Computed values

manganese cluster (n = 3) on a bare TaN(100) substrate in the distorted cubic phase, most stable configuration found, no reaction with the surface
functional: r2SCAN+rVV10
remark: this method missed its lab check; a much lower form may have been missed; rests on an intact structure that is metastable against reacting with the surface; the slab's magnetism may be an artefact; a soft, vacancy-free slab, unlike the real crystal
binding energy per atom relative to isolated adatoms (positive = bound): 0.60 eV
single-atom removal energy, referenced to an isolated adatom on the surface: 0.89 eV
per-atom atomisation energy of the adsorbed cluster into gas-phase atoms, leaving the clean slab: 2.72 eV

the reaction Ir(acac)3* → Ir(CH3C(O)CC(CH3)O)(acac)2* + H* on Ir(111) precovered with 1.2 acac per nm², 1.61 nm² cell, acac: acetylacetonate
functional: harmonic transition-state theory on optB88-vdW//rev-vdW-DF2
remark: the same calculation in rev-vdW-DF2 missed its lab check on clean surfaces' barriers; any barrier to entering the layer is left out; may be too fast, as any rise to the separated fragments isn't counted
log10(s_r) at 300 °C, with s_r the reactive sticking coefficient without blocking by the layer: 0.0

orthorhombic titanium silicide (TiSi2) (Cmcm), suspended (110)-oriented film, 0.46 nm in thickness,, 8-layer slab, Si-terminated on both sides, outermost Si–Si interlayer spacing 0.40 Å before relaxation, transport along [001] at 300 K
functional: r2SCAN
remark: not checked against measurements
conductance per unit width in the ballistic limit (Fermi energy shifted by -0.2 eV): 2.32 G₀/nm
conductance per unit width in the ballistic limit (Fermi energy shifted by -0.1 eV): 3.32 G₀/nm
conductance per unit width in the ballistic limit (Fermi energy shifted by +0.1 eV): 4.90 G₀/nm
conductance per unit width in the ballistic limit (Fermi energy shifted by +0.2 eV): 4.66 G₀/nm

BCl2* → BCl* + Cl* on Mo(110) precovered with 23.2 B/nm², slab area 1.12 × 10⁻¹⁴ cm² per cell
functional: r2SCAN+rVV10//rev-vdW-DF2
remark: the same calculation in rev-vdW-DF2 missed its lab check on clean surfaces' barriers
E_TS − E_IS, with the adsorbed reactant as initial state: 0.26 eV
reverse reaction barrier with respect to separately adsorbed products: 1.11 eV
ΔE_a,app (covered − clean), with gas-phase reference states: 0.90 eV

aqueous-phase reaction between H2O and SiH2(GeH3)2 forming SiH(OH)(GeH3)2 and H2, 1 M in pure H2O, no dissociation, no explicit solvent waters
functional: LC-ωPBE-D3(BJ)/SMD//B3LYP-D4
remark: checked against only a few measurements
Gibbs free energy of reaction at 25 °C: -40.0 kJ mol⁻¹

amorphous oxide with a metal composition of In:Ga:Zn = 1:3:2, O atom (neighbours Ga at 1.86 Å (which has 4 O), Ga at 1.91 Å (4 O), Zn at 1.98 Å (4 O), Ga at 2.29 Å (6 O); 3.93 Å from the defect) at interstitial H (charge -1; as H on metal; nearest metals In at 1.7 Å, Zn at 1.9 Å, Ga at 2.3 Å, Ga at 2.9 Å and In at 3.3 Å)
functional: LAK on r2SCAN geometries
remark: such values missed their lab check; a learned potential made the glass; usually not the lowest form at this charge
C_Q(¹⁷O): 3.25 MHz
asymmetry parameter of the nuclear quadrupole interaction: 0.34

gas-phase reaction e + HfF(OH)2 → OH⁺ + HfF(OH) + 2e
functional: ωB97M-V//ωB97X-D3(BJ)
remark: not checked against measurements
thermochemical threshold E_th(0 K): 18.33 eV

polar orthorhombic (Pca21) ZrO2 with Mg on 3.12% of the cation sites and compensating vacancies on 1.56% of the O sites, stress-free, one quasi-random Zr31MgO63 cell
functional: LDA
remark: not checked against measurements
calculated band gap (counting any defect levels): 3.6 eV

cubic zinc-blende GaN with 8.33% of the cations substituted by Ca and 4.17% by Ta, zero external stress, random alloy modelled by one Ga42Ca4Ta2N48 SQS
functional: PBEsol
remark: not checked against measurements
cell length a: 4.573 Å

GaEt3 adsorbed on bare monoclinic HfO2(-111), adsorbed as the whole molecule, 0.76 per square nanometre
functional: RPBE-D3//r2SCAN+rVV10
remark: not checked against measurements
E_ad (negative values indicate attraction to the surface): -1.43 eV

4.0 nm⁻² HCl adsorbed on β-Si3N4(0001) with 6.0 nm⁻² NH2 and 6.0 nm⁻² NH, reaction HCl(g) → HCl(surface, split or whole), periodic surface cell, 1.50 nm² in area
functional: r2SCAN+rVV10
remark: not checked against measurements
integral reaction energy at this coverage, averaged from zero coverage: -1.11 eV
mean reaction energy between 2.7 nm⁻² and this coverage: -0.91 eV

perovskite cell of 8 BaTiO3 units with 1 of its titanium atoms replaced by silicon, stress-free, space group Cm
functional: r2SCAN+rVV10
remark: not checked against measurements; functionals give different space groups
CN_eff(Ti): 5
maximum displacement d_max of Ti from its ideal site: 0.24 Å
average Si–ligand bond length: 1.761 Å
smallest nearest-neighbor distance around Si: 1.681 Å
CN_eff(Si): 4.4
maximum displacement d_max of Si from its ideal site: 0.36 Å

the gas-phase dissociative electron attachment e⁻ + GeH2 → GeH⁻ + H
functional: B2GP-PLYP-D3(BJ)//ωB97X-D3(BJ)
remark: not checked against measurements
thermochemical threshold E_th(0 K): 1.76 eV

Nb-doped InGaZnO4 (R3m, 11.1% of In sites substituted, 1.4×10²¹ cm⁻³), layered Ga/Zn ordering, periodically repeated neutral impurities of C_s symmetry, r2SCAN lattice of the pure host crystal, spin-orbit coupling not included
functional: LAK on r2SCAN geometries
remark: not checked against measurements; another form is close in energy, and other methods may prefer it
E_F − E_CBM of the pure host at equal electron concentration with a homogeneous compensating background charge: 1.312 eV

TiO2(101) (anatase, initially bare) after HCl adsorption to a surface coverage of 0.9 per square nanometer, periodic surface cell, 1.16 nm² in area
functional: r2SCAN+rVV10
valence band edge of the slab, referenced to the vacuum level: -7.84 eV
conduction band edge position of the slab vs. vacuum: -5.27 eV

alpha-quartz SiO2 (P3221), vacancy–B defect pair (V_O–B_Si), total spin moment of 0 μB in the +1 charge state and 1 μB in the 0 charge state, with a metastable structure in the 0 charge state
functional: r2SCAN + one-dimensional multiphonon theory with HSE06 coupling
remark: one vibration describes it poorly; from an extrapolated curve; near or past the s-wave limit, so it only shows fast capture; such values missed their lab check badly, and real capture can be far faster
electron capture cross section by direct multiphonon emission at 300 K for the defect in charge state +1: 2.5e-15 cm²

clean (0001) surface of ruthenium, reaction Hf(MeCp)2Me(OMe) → C14H19HfO* + H* (by C-H scission; Hf(MeCp)2Me(OMe) = methoxo(methyl)bis(methylcyclopentadienyl)hafnium) at a full inhibitor layer of acetylacetone (enol) (bound by Hacac → C5H7O2* + ½ H2; 2.5 per nm²), less one molecule per cell,, 1.57 nm² supercell, gas pressure 10 Pa
functional: transition-state theory on r2SCAN+rVV10
remark: not checked against measurements; with estimated vibrations
Arrhenius activation energy at 250 °C, relative to the adsorbed state: 0.81 eV
lg(A/s⁻¹) for the forward reaction of the adsorbed reactant, T = 250 °C: 10.5
common logarithm of the forward reaction rate coefficient (per second, from the adsorbed state) at 250 °C: 2.7
lg(k_rev/s⁻¹), T = 250 °C: 7.0
log10 of the reaction probability per impingement at T = 250 °C: -4.7

In-Sb bond breaking by acid hydrolysis (H3O⁺, aqueous) in the InCl2(H2O)-SbH2 cluster model of InSb, explicit solvation by 3 extra waters, 1 molar etchant, hydrolytic mechanism
functional: r2SCAN-D4/SMD//B3LYP-D4
remark: this method missed its lab check; the change with temperature is unreliable; the metal has fewer neighbors than in many solids, so may react far more easily than its film; the metal may hold too few waters; ωB97M-V's barriers on metals are below measured ones
log10 k (Eyring, per bond, k in s⁻¹, 80 °C, 1 M etchant): -3.8
log10 k (Eyring, per bond, k in s⁻¹, 160 °C, 1 M etchant): -2.6

gas-phase protolysis Ir(EtCp)(chd) + HCOOH → Ir(HCOO)(chd) + EtCpH, EtCpH: 1-ethylcyclopentadiene, chd: 1,3-cyclohexadiene
functional: transition-state theory with Eckart tunneling on r2SCAN-D4//ωB97X-D3(BJ)
remark: the same calculation in ωB97M-V missed its lab check on rates
log₁₀[k_∞(100 °C)/(cm³ molec⁻¹ s⁻¹)]: -30.0
log₁₀[k_∞(200 °C)/(cm³ molec⁻¹ s⁻¹)]: -26.8
log₁₀[k_∞(300 °C)/(cm³ molec⁻¹ s⁻¹)]: -24.7
log₁₀[k_∞(400 °C)/(cm³ molec⁻¹ s⁻¹)]: -23.2

Al(CH3)2Br adsorbed on the Al/Sc-terminated Al3Sc(111) surface
functional: rev-vdW-DF2
remark: this method missed its lab check; some starts fell apart, so it may be short-lived
adsorption energy, with more negative values meaning stronger binding: -1.47 eV
formation energy (reference phases: Al(s), HBr(g), CH4(g), H2(g)): -1.32 eV

O3 on clean α-MoO3(010), adsorbed as the whole molecule, 0.77 per square nanometre
functional: r2SCAN+rVV10
q_ads (Bader, net): 0.00 e
vacuum level shift ΔE_vac due to adsorption: -0.18 eV

one rhenium atom on an unsupported, defect-free monolayer of 1H-MoS2, at its landing site
functional: r2SCAN+rVV10
QTAIM charge of Re: 0.66 e
Hirshfeld magnetic moment of Re: 1.66 μB
N↑ − N↓: 3 μB
r_min(Re–S): 2.21 Å
r_min(Re–Mo): 2.85 Å

bixbyite In2O3 (Ia-3), Se on O's site, charge +2, atom: In with 4 O at 2.06 to 2.14 Å and 1 Se at 2.45 Å, 2.4 Å from the defect
functional: r2SCAN ΔSCF
remark: such values missed their lab check, which had only other elements
ΔE_B(In 3d) relative to the same site in the perfect lattice: 1.02 eV
In 3d core-level binding energy shift relative to the average over In sites in the perfect crystal: 1.03 eV
initial-state In 3d binding-energy shift with respect to the corresponding site in the pristine crystal: 1.27 eV
core-hole screening component of the indium 3d XPS chemical shift vs. the same crystallographic site in the defect-free crystal: -0.25 eV

amorphous In-Ga-Zn oxide (In:Ga:Zn = 4:2:3), O atom (bonded to 3 In and 1 Zn; 3.40 Å from the defect) at an O vacancy (charge +2; the missing O was bonded to 1 In, 1 Ga and 2 Zn; nearest metals Zn at 2.3 Å, Zn at 2.3 Å, Ga at 2.9 Å, Ga at 3.2 Å and In at 3.7 Å)
functional: r2SCAN
remark: not checked against measurements; a learned potential made the glass; includes a lasting rearrangement of the glass; without the cell's charged background, about 0.2 eV higher per unit of positive charge; with the core hole its sign may differ
initial-state contribution to the O 1s binding energy shift from the average over O atoms in the defect-free film: 0.34 eV
change in the atom's initial-state O 1s binding energy on introducing the defect: 0.19 eV